First-principles data

| Compound | Space group | System | Theory | Remark | Result |
|---|---|---|---|---|---|
| Mo3Al | Pm-3n, no. 223 | free-standing wire, 0.6 nm across and running along [111],, 16 atoms per unit cell, composition Al4Mo12 | PBEsol on rescaled r²SCAN geometries | not checked against measurements | E − E_bulk per atom at 0 K 2.005 eV atom⁻¹; excess energy normalized by the nominal surface area at 0 K 3.22 J m⁻² |
| WC | P-6m2, no. 187 | free-standing wire, 0.46 nm across and running along [10-10],, 8 atoms per unit cell, composition W4C4 | RPBE on rescaled r²SCAN geometries | not checked against measurements; partly reconstructed from the ideal cut | E − E_bulk per atom at 0 K 1.889 eV atom⁻¹; excess energy normalized by the nominal surface area at 0 K 3.28 J m⁻² |
| NiSi | Pnma, no. 62 | self-supporting film (orientation (010), thickness 1.17 nm), 7 monolayers | r²SCAN | not checked against measurements | E − E_bulk per atom at 0 K 0.256 eV atom⁻¹; excess energy normalized by the nominal surface area at 0 K 2.01 J m⁻² |
| CuAl2 | I4/mcm | free-standing 0.8 nm diameter [100] nanowire, 21 atoms per repeat, as Al14Cu7 | r²SCAN | not checked against measurements | E − E_bulk per atom at 0 K 0.641 eV atom⁻¹; excess energy normalized by the nominal surface area at 0 K 1.43 J m⁻² |
| NiSi2 | Fm-3m | free-standing 0.63 nm diameter [110] nanowire, 9 atoms per repeat, as Ni3Si6 | PBEsol on rescaled r²SCAN geometries | not checked against measurements | E − E_bulk per atom at 0 K 0.911 eV atom⁻¹; excess energy normalized by the nominal surface area at 0 K 1.75 J m⁻² |
| Pt | Fm-3m, no. 225 | self-supporting film (orientation (110), thickness 0.69 nm), 5 monolayers | r²SCAN on rescaled PBEsol geometries | not checked against measurements | E − E_bulk per atom at 0 K 0.558 eV atom⁻¹; excess energy normalized by the nominal surface area at 0 K 2.03 J m⁻² |
| Ag | Fm-3m | free-standing 0.87 nm diameter [100] nanowire, 14 atoms per repeat | RPBE on rescaled r²SCAN geometries | not checked against measurements | E − E_bulk per atom at 0 K 0.373 eV atom⁻¹; excess energy normalized by the nominal surface area at 0 K 0.71 J m⁻² |
| NiAl | Pm-3m, no. 221 | self-supporting film (orientation (110), thickness 2.23 nm), 11 monolayers | r²SCAN | not checked against measurements | E − E_bulk per atom at 0 K 0.117 eV atom⁻¹; excess energy normalized by the nominal surface area at 0 K 1.78 J m⁻² |
| MoP | P-6m2, no. 187 | self-supporting film (orientation (10-10), thickness 0.56 nm), thickness: 4 atomic layers, surfaces: nonequivalent, top termination: P | r²SCAN | not checked against measurements | E − E_bulk per atom at 0 K 0.715 eV atom⁻¹; excess energy normalized by the nominal surface area at 0 K 2.23 J m⁻² |
| IrAl | Pm-3m, no. 221 | free-standing wire, 1.17 nm across and running along [100],, 24 atoms per unit cell, composition Al12Ir12 | PBEsol on rescaled r²SCAN geometries | not checked against measurements | E − E_bulk per atom at 0 K 0.745 eV atom⁻¹; excess energy normalized by the nominal surface area at 0 K 2.61 J m⁻² |
| Rh | Fm-3m, no. 225 | self-supporting film (orientation (110), thickness 0.94 nm), 7 monolayers | PBEsol on rescaled r²SCAN geometries | not checked against measurements | E − E_bulk per atom at 0 K 0.518 eV atom⁻¹; excess energy normalized by the nominal surface area at 0 K 2.88 J m⁻² |
| Cu | Fm-3m, no. 225 | self-supporting film (orientation (111), thickness 0.62 nm), 3 monolayers | RPBE on rescaled r²SCAN geometries | not checked against measurements | E − E_bulk per atom at 0 K 0.265 eV atom⁻¹; excess energy normalized by the nominal surface area at 0 K 1.09 J m⁻² |
| Os | P63/mmc, no. 194 | free-standing wire, 0.64 nm across and running along [0001],, 10 atoms in one repeat length | PBEsol on rescaled r²SCAN geometries | not checked against measurements | E − E_bulk per atom at 0 K 2.379 eV atom⁻¹; excess energy normalized by the nominal surface area at 0 K 4.39 J m⁻² |
| TiSi2 | Fddd, no. 70 | self-supporting film (orientation (111), thickness 1.98 nm), a < b < c, 32 atomic layers thick, both surfaces Si-terminated, cut 0.28 Å above the next Si plane | r²SCAN | not checked against measurements; partly reconstructed from the ideal cut | formation energy per atom relative to the bulk compound at 0 K (chemical potential of excess atoms taken from silicon in the diamond structure) 0.175 eV atom⁻¹; E_excess/A_nominal at 0 K (surplus atoms vs. diamond Si) 1.99 J m⁻² |
| Mo | Im-3m, no. 229 | self-supporting film (orientation (110), thickness 2.9 nm), 13 monolayers | PBEsol on rescaled r²SCAN geometries | not checked against measurements | E − E_bulk per atom at 0 K 0.209 eV atom⁻¹; excess energy normalized by the nominal surface area at 0 K 3.15 J m⁻² |
| Au | Fm-3m, no. 225 | free-standing wire, 1.56 nm across and running along [100],, 45 atoms in one repeat length | PBEsol on rescaled r²SCAN geometries | not checked against measurements | E − E_bulk per atom at 0 K 0.358 eV atom⁻¹; excess energy normalized by the nominal surface area at 0 K 1.30 J m⁻² |
| WSi2 | I4/mmm, no. 139 | self-supporting film (orientation (001), thickness 1.17 nm), 9-atomic-layer slab, Si-terminated on both sides, unrelaxed spacing of 1.29 Å to the subsurface W layer | r²SCAN | not checked against measurements | E − E_bulk per atom at 0 K 0.384 eV atom⁻¹; excess energy normalized by the nominal surface area at 0 K 2.68 J m⁻² |
| Ir | Fm-3m, no. 225 | free-standing wire, 1.68 nm across and running along [100],, 60 atoms in one repeat length | RPBE on rescaled r²SCAN geometries | not checked against measurements | E − E_bulk per atom at 0 K 0.607 eV atom⁻¹; excess energy normalized by the nominal surface area at 0 K 2.81 J m⁻² |
| TaP | I41md | free-standing 0.66 nm thick (100) film, 4 atomic layers | r²SCAN | not checked against measurements | E − E_bulk per atom at 0 K 0.836 eV atom⁻¹; excess energy normalized by the nominal surface area at 0 K 2.83 J m⁻² |
| Al | Fm-3m | free-standing 0.45 nm diameter [111] nanowire, 7 atoms per repeat | RPBE on rescaled r²SCAN geometries | not checked against measurements | E − E_bulk per atom at 0 K 0.952 eV atom⁻¹; excess energy normalized by the nominal surface area at 0 K 1.05 J m⁻² |
| Nb | Im-3m, no. 229 | self-supporting film (orientation (100), thickness 2.99 nm), 18 monolayers | RPBE on rescaled r²SCAN geometries | not checked against measurements | E − E_bulk per atom at 0 K 0.164 eV atom⁻¹; excess energy normalized by the nominal surface area at 0 K 2.12 J m⁻² |
| W | Im-3m | free-standing 4.04 nm thick (110) film, 18 atomic layers | r²SCAN | not checked against measurements | E − E_bulk per atom at 0 K 0.174 eV atom⁻¹; excess energy normalized by the nominal surface area at 0 K 3.53 J m⁻² |